When Bi3In3ZrTe8 (#166) is calculated with GGA-PBEsol (remark: doubtful: the gap is so narrow that the bands may be crossed or inverted), the theoretical direct band gap is 0.383 eV.
When C3H3BrN2O3 (#11) (4 GPa) is calculated with HSE06+D3, the theoretical direct band gap is 3.917 eV.
We ran DFT-LDA on Mg2CdZnSe4 (#121) and found that its theoretical direct band gap is 1.698 eV.
When corundum-type In2O3 (#167) is calculated with HSE06 hybrid DFT, the theoretical direct band gap is 2.768 eV. In experiments on In2O3 (bixbyite, Ia-3), the band gap is 2.93 eV.
When Ca2ZnSeO6 (#146) (with the lattice vectors of Ca2ZnWO6) is calculated with DD-RSH-CAM, the theoretical direct band gap is 3.800 eV.
We ran HSE06 hybrid DFT on Mg8TiSi3O16 (#6) and found that its theoretical direct band gap is 6.467 eV and its median ħω of optical transitions is 13.52 eV.
We ran evGW0@PBEsol on C10H6Br6N2O2 (#2) and found that its theoretical direct band gap is 4.109 eV.
When ScY2Ga2N5 (Imm2) (on the lattice of ScIn2Ga2N5) is calculated with HSE06 hybrid DFT, the theoretical direct band gap is 2.819 eV.